Simulation summary

Compound & Case & Method & Remark & Result \\
\hline
gas-phase silylation Cu(dmap)2 + SiH4 → Cu(SiH3)(dmap) + Hdmap & Hdmap: 1-dimethylamino-2-propanol, dmap: 1-dimethylamino-2-propoxide & r2SCAN-D4//ωB97X-D3(BJ) & not checked against measurements; the saddle lies below the separated products & enthalpy of activation at 298 K (doublet pathway, from separated reactants) 82.1 kJ/mol \\
gas-phase silylation reaction Ti(CH3)Cl3 + Si2H6 → Ti(SiH3)(CH3)Cl2 + SiH3Cl & - & ωB97M-V//ωB97X-D3(BJ) & not checked against measurements & activation enthalpy at 298 K relative to the separated reactants on the singlet surface 167.4 kJ/mol \\
gas-phase reaction MoHF3 → MoF2 + HF & - & ωB97M(2)//PBE0-D3(BJ) & not checked against measurements; the products need a change of spin & one-step enthalpy of the transition state relative to the reactants at 298 K 278.9 kJ/mol \\
gas-phase reaction CH3CHCCCH2 → CH3CCCCH + H2 & - & CCSD(T)//PBE0-D3(BJ) & the same calculation in ωB97M-V missed its lab check on main-group barriers & Eyring activation enthalpy at 298 K (single step) 330.8 kJ/mol \\
gas-phase reaction ZnF2 + H2O → ZnF(OH) + HF & - & r2SCAN-D4//PBE0-D3(BJ) & not checked against measurements; the saddle lies below the separated products; the reactants first form a complex; the barrier from the reactants' complex may be much higher & enthalpy of activation at 298 K (one step, relative to separated reactants) -23.2 kJ/mol \\
abstraction RhCl3(g) + H(g) → RhCl2(g) + HCl(g) & - & PBE0-D3(BJ)//ωB97X-D3(BJ) & the same calculation in ωB97M-V missed its lab check on activation energies; a ground state's spin is unsure & enthalpy of activation at 298 K (doublet pathway, from separated reactants) -207.9 kJ/mol \\
gas-phase reaction Al(CH3CH(CH2)CH3)2(Me-amd) → Al(CH3NC(CH2)NCH3)(CH3CH(CH2)CH3) + CH3CH(CH3)CH3 & Me-amd: N,N'-dimethylacetamidinate & r2SCAN-D4//PBE0-D3(BJ) & the same calculation in ωB97M-V missed its lab check on main-group barriers & Eyring activation enthalpy at 298 K (single step) 230.5 kJ/mol \\
MoO2Cl2 + CH3OH → MoO2(CH3O)Cl + HCl (gas-phase protonolysis) & - & ωB97M-V//ωB97X-D3(BJ) & this method missed its lab check on activation energies & activation enthalpy at 298 K relative to the separated reactants on the singlet surface 26.7 kJ/mol \\
gas-phase reaction TaI5 + H2S → TaI4(SH) + HI & - & ωB97M(2)//PBE0-D3(BJ) & not checked against measurements; the barrier from the reactants' complex may be much higher & enthalpy of activation at 298 K (one step, relative to separated reactants) 25.0 kJ/mol \\
the gas-phase protolysis Zn(CH3)2 + HCl → Zn(CH3)Cl + CH4 & - & CCSD(T)//ωB97X-D3(BJ) & the same calculation in ωB97M-V missed its lab check on activation energies; its basis overbinds saddles with such heavy atoms, so the barrier is probably too low & activation enthalpy at 298 K relative to the separated reactants on the singlet surface 30.8 kJ/mol \\
gas-phase reaction Al(EtCp)Cl2 → AlHCl2 + cyclo[C(CHCH3)CHCHCHCH] & - & optB88-vdW//PBE0-D3(BJ) & the same calculation in ωB97M-V missed its lab check on main-group barriers; the saddle lies below the separated products; a bond opens before this saddle, over an unknown barrier & Eyring activation enthalpy at 298 K (single step) 146.4 kJ/mol \\
gas-phase reaction SiH3(NMe2) → SiH(NMe2) + H2 & - & CCSD(T)//PBE0-D3(BJ) & the same calculation in ωB97M-V missed its lab check & one-step enthalpy of the transition state relative to the reactants at 298 K 256.2 kJ/mol \\